Computed values

r²SCAN run on IrF₄ (space group Fdd2) finished: volumetric mass density = 6.95 g/cm3, energy relative to the most stable decomposition products = 0 meV per atom, cohesive energy (E_coh) = 3.71 eV/atom
HSE run on NbIBr₃ (space group Cc) finished: calculated smallest valence-to-conduction band separation at the same k-point = 0.98 eV
r2SCAN+D4 run on HP₂O₂F₃ (space group P1̄) finished: magnetic moment = 0.00 μB/atom
r²SCAN run on ScF₃ (space group P6/mmm) finished: volumetric mass density = 2.37 g/cm3, energy relative to the most stable decomposition products = 9 meV per atom, cohesive energy (E_coh) = 5.91 eV/atom; vs experiment: ScF3 (Pm-3m): density = 2.53 g/cm³ (293 K), cohesive energy = 5.86 eV per atom (heats of formation)
r²SCAN run on Al₂SnAs₂Se (space group R3m) finished: average volume per atom = 24.6 A^3/atom
GGA-PBE run on Co₉O (space group P3̄m1) finished: volumetric mass density = 8.19 g/cm3, density of states at the Fermi level = 0.88 per eV per atom
the learned potential PET-MAD, at its own relaxed structure and not DFT's run on Rb4Na2Os2O11 (space group Amm2) finished: volume after relaxation with a machine-learning potential only = 16.18 A^3/atom, energy of formation from structural optimisation using only a machine-learning force field = -1.526 eV/atom, MLIP E_hull (MLIP-relaxed structure) = -54 meV per atom
r²SCAN run on Ca₂Ni₃ (space group P3̄m1) finished: ΔH_f = -0.09 eV/atom
r2SCAN+U run on AgMoO2F4 (space group C2/m) finished: volumetric mass density = 4.24 g/cm3, energy relative to the most stable decomposition products = 13 meV per atom
r2SCAN+rVV10 run on Cs₂PbHgCl₆ (space group P2₁/c) finished: calculated band gap = 1.73 eV
r²SCAN run on YPtGa₄ (space group Cmcm) finished: bulk modulus = 101 GPa
r²SCAN run on RbBF₄ (space group P4₂/nmc) finished: ΔH_f = -3.24 eV/atom; vs experiment: RbBF4 (Pnma): formation enthalpy = -1880 kJ/mol
r²SCAN run on Sm₅CuBi₃ (space group P6̄2m) finished: ΔH_f = -0.83 eV/atom
PBEsol, fully quasi-harmonic run on YRh₂Ge₂ (space group I4/mmm) finished: average linear CTE at 300 K from full quasi-harmonic PBEsol calculations = 10.1 ppm/K
PBEsol+DMFT at 600 K with a fixed double counting run on tetragonal BaCoS₂, double counting: fixed, kelvin: 600 finished: magnetic-ion contribution to the states at the poorer edge of the DMFT gap (0 if there is no gap or a wide band sets it) = 0.0 %
r²SCAN run on KLa₂Cu₂As₃ (space group P6₃/mmc) finished: ΔH_f = -1.02 eV/atom
r²SCAN run on NaIrPb (space group P4/nmm) finished: average volume per atom = 23.0 A^3/atom
GGA-PBE run on Ba₆EuTe₇ (space group R3̄) finished: ΔH_f = -1.79 eV/atom
r²SCAN run on Ti₂VWC₄ (space group I4/mmm) finished: calculated band gap = 0.00 eV
HSE run on LiBO₂ (space group Pna2₁) finished: ion-clamped dielectric constant = 2.76, min. optical phonon freq. (Γ point) = 254 1/cm, wavenumber of the highest vibrational mode at the Brillouin zone center with TO–LO splitting = 1245 1/cm
a fit to the RPA's screening (on r2SCAN's bands) run on otavite (CdCO₃) finished: range-separation parameter of the model dielectric function = 1.45 Å⁻¹
r²SCAN run on Ca3SiO (space group Pm-3m) finished: volumetric mass density = 2.64 g/cm3, energy relative to the most stable decomposition products = -25 meV per atom, cohesive energy (E_coh) = 4.39 eV/atom
r2SCAN+U run on BeNiMnO4 (space group P4122) finished: ΔH_f = -1.97 eV/atom
r²SCAN run on cubic MgSiO₃ perovskite finished: ΔH_f = -2.62 eV/atom; vs experiment: MgSiO3 (enstatite, Pbca): formation enthalpy = -1547.8 kJ/mol, or -3.2084 eV/atom (298 K)
r²SCAN run on MnRuF₆ (space group R3̄) finished: ΔH_f = -2.36 eV/atom
r²SCAN run on ZrCrSi (space group Pnma) finished: shear modulus μ = 89 GPa, elastic modulus = 216 GPa
DD-r2SCANH with spin-orbit coupling run on TeS₂ (space group C2) finished: calculated band gap = 1.78 eV
r²SCAN run on BaMgCoIn4 (space group P4/mmm) finished: magnetic moment = 0.00 μB/atom
PBEsol+DMFT at 600 K run on FeTaV2O8 (space group Cmmm), double counting: following, kelvin: 600 finished: magnetic-ion share of the DOS at whichever edge of that gap has the smaller share = 0.0 %
r²SCAN run on Ag₅CuPt₂O₈ (space group P2/m) finished: average volume per atom = 13.5 A^3/atom
GGA-PBE run on KVTe₂ (space group P2₁/m) finished: ΔH_f = -0.59 eV/atom
r²SCAN run on Tm2PtGe6 (space group Amm2) finished: average volume per atom = 19.6 A^3/atom